Formula  Space group  Case  Method  Remark  Result
reaction Ir(MeCp)(cod)* → Ir(cod)* + (MeCp)* on Ir(111) precovered with 5.6 CO per nm²  -  1.61 nm² cell, cod: 1,5-cyclooctadiene  r2SCAN+rVV10//rev-vdW-DF2  the same calculation in rev-vdW-DF2 missed its lab check on clean surfaces' barriers; DFT didn't follow the whole path; the clean surface's value is doubtful  transition-state destabilization relative to the clean surface, both energies referenced to the gas (positive = less stable) 0.54 eV
amorphous indium-gallium oxide (1:1 In:Ga)  -  O atom (bonded to 4 In; to 5 In without the defect; 3.68 Å from the defect) at an O vacancy holding one H (charge -1; as H on metal; the missing O was bonded to 3 In and 1 Ga; nearest metals Ga at 1.9 Å, In at 2.4 Å, In at 2.6 Å, In at 2.7 Å and In at 3.1 Å)  LAK on r2SCAN geometries  such values missed their lab check; a learned potential made the glass; it may ionize in a larger cell; metals trap two of the electrons, and in HSE06 such forms are almost never as stable as charge +1; includes a lasting rearrangement of the glass  ¹⁷O quadrupolar coupling constant C_Q 1.65 MHz
bare Ge(100), with buckled dimers (p(2×2))  -  Hf atom (bonded to 4 I, and to Ge of the surface) of intact adsorbed HfI4, coverage 0.78 per nm²  PBEsol ΔSCF on r2SCAN+rVV10 geometries  its lab check passed, but had no case like this; its calibration, in a metal, may not carry over; less sure, as electrons probably drifted into a level that the hole pulls down; less sure for a transition metal in a compound  binding energy Eb of the hafnium 4f7/2 level with respect to the vacuum level of the surface without adsorbates (calibrated to one measured line) 21.11 eV
a-Ga2O3  -  one Ar atom  PBE0-D3(BJ) on r2SCAN+rVV10 geometries  not checked against measurements; a learned potential made the glass; in some cells a lower path may be missing, or the top is approximate, as no saddle converged, or one of the path's saddles is unconfirmed, so the barrier may be too low, or what the saddle joins is unconfirmed  permeation energy barrier ΔE_perm (top of the easiest pathway through the glass, with the free gas as zero), median value for 5 cells 4.23 eV; migration barrier from the lowest-energy site to the highest saddle point on the most favorable path through the glass, median across 5 simulation cells 3.35 eV
Si-Si bond oxidation of SiH3-SiH3 (silicon cluster model) by HO2⁻ in aqueous solution  -  2 additional explicit water molecules, 1 M etchant, stepwise oxidation  PBE0-D3(BJ)/SMD//B3LYP-D4  this method missed its lab check; the change with temperature is unreliable  lg(k/s⁻¹) per bond from Eyring theory at 80 °C and c(etchant) = 1 mol/L 4.1
the reaction Al(acac)(CH3)2* → Al(acac)(CH3)* + CH3* on Al/Cu-terminated η2-CuAl(001) (axes b < c < a)  -  acac: acetylacetonate  rev-vdW-DF2  -  Al–C distance in the transition state, breaking bond 2.07 Å; TS imaginary mode frequency with a frozen slab (absolute value) 56 cm-1; net Bader charge on the adsorbate in the activated complex -1.73 e; E_ZPE(TS) − E_ZPE(IS) -0.01 eV
reaction Cu(P(CH3)3)(acac)* → Cu(acac)* + P(CH3)3* on Al-terminated θ-CuAl2(001) precovered with 5.5 C2H5 per nm²  -  1.83 nm² cell, acac: acetylacetonate  harmonic transition-state theory on RPBE//rev-vdW-DF2  the surface itself rearranges; the layer rearranges into a higher form than its reference, and a lower one may exist; a lower path, on which other bonds change too, may exist; any barrier to entering the layer is left out; may be too fast, as any rise to the separated fragments isn't counted  decadic logarithm of the reactive sticking coefficient at 300 °C in the absence of blocking by the layer -41.1
zirconium  No. 194  fluorine interstitial (F_i), F2 partial pressure of 1 bar, provided no compound precipitates  DFT (r2SCAN)  not checked against measurements; beyond the dilute limit, so only a formal value  log10 of the equilibrium concentration of dissolved F in atoms per host atom at 100 °C 52.8; log10 of the equilibrium concentration of dissolved F in atoms per host atom at 400 °C 27.5; log10 of the equilibrium concentration of dissolved F in atoms per host atom at 800 °C 15.8